DFT results

CrNi3Te4 [P-43m]
functional: GGA-PBEsol
average DOS within approximately ±0.4 eV of the Fermi level: 0.756 states/eV per atom
spin polarization near the Fermi level: -13.23 %
max. atomic spin moment ms: 1.164 Bohr magnetons

tetragonal SrPd4In6 [I-42m]
functional: HSE
average DOS within approximately ±0.4 eV of the Fermi level: 0.390 states/eV per atom

trigonal Mg7Zn [P3m1]
functional: r²SCAN
average DOS within approximately ±0.4 eV of the Fermi level: 0.324 states/eV per atom

tetragonal BaPt2P2 [I4/mmm]
functional: r²SCAN-L
average DOS within approximately ±0.4 eV of the Fermi level: 0.434 states/eV per atom

rhombohedral Ba6IrPt2 [R-3], Cu_Ir, 1 in 4
functional: DFT-LDA
average DOS within approximately ±0.4 eV of the Fermi level: 0.620 states/eV per atom

tetragonal SrScAs [I4/mmm], Na_Sr, 1 in 10
functional: r²SCAN+SOC
average DOS within approximately ±0.4 eV of the Fermi level: 0.900 states/eV per atom

orthorhombic MnCu14Zn [Amm2], neutral Va_Cu (site 6 of 7), 48-atom cell
functional: GGA-PBEsol
average DOS within approximately ±0.4 eV of the Fermi level: 0.418 states/eV per atom
spin polarization near the Fermi level: -27.31 %
net μ_spin per cell: 11.56 Bohr magnetons
max. atomic spin moment ms: 3.487 Bohr magnetons

tetragonal Ti2Rh4Ni2B [I4/mmm], Hf_Ti, 1 in 8
functional: vdW-DF-C09
average DOS within approximately ±0.4 eV of the Fermi level: 0.558 states/eV per atom

triclinic Li2IrI3Br3 [P1]
functional: r²SCAN+D3(BJ)
remark: doubtful: the cells may be in different spin or electronic states, so their differences needn't come from the stated change
average DOS within approximately ±0.4 eV of the Fermi level: 0.594 states/eV per atom
mixing energy relative to Li2IrBr6 and Li2IrI6 in the P-31m structure: -0.339 meV atom⁻¹

Ta4W2Mo3 [P-3m1], Hf substituting for Ta (next to 7 Mo, 4 Ta and 3 W), 25% Hf
functional: r²SCAN+SOC
average DOS within approximately ±0.4 eV of the Fermi level: 0.766 states/eV per atom

rhombohedral SrCa2Zn2Ga2 [R-3m], neutral Zn_Ga, 28-atom cell
functional: r²SCAN
average DOS within approximately ±0.4 eV of the Fermi level: 0.424 states/eV per atom

monoclinic Zr3TiSe12 [Cm]
functional: rev-vdW-DF2
average DOS within approximately ±0.4 eV of the Fermi level: 0.151 states/eV per atom
mixing energy relative to ZrSe3 and TiSe3 in the P21/m structure: 7.393 meV atom⁻¹